Simulation summary

V_As–H pair near the Al$_2$O$_3$/In$_{0.5}$Ga$_{0.5}$As(001) heterointerface, cation-terminated substrate, depth 4.9 Å in In$_{0.5}$Ga$_{0.5}$As from interface 1, upper cation-terminated In$_{0.5}$Ga$_{0.5}$As(001)/Al$_2$O$_3$ interface
functional: HISS
remark: one site in one model; includes a wider rearrangement of the stack; not checked against measurements
passivation reaction energy (negative if exothermic) exchanging atoms with H2 molecules (Fermi level at mid-gap of In0.5Ga0.5As): -0.21 eV

oxygen vacancy with 2 incorporated hydrogen atoms near the interface of amorphous La$_2$O$_3$ on amorphous HfO$_2$, 0.5 Å into the a-HfO$_2$ from interface 1
functional: HISS
remark: one site in one model; a lower structure may be missing; the passivant doesn't stay bonded at the defect; includes a wider rearrangement of the stack; its depth differs with its charge; not checked against measurements
passivation reaction energy (negative if exothermic) exchanging atoms with H2 molecules (Fermi level at mid-gap of amorphous La2O3): -1.37 eV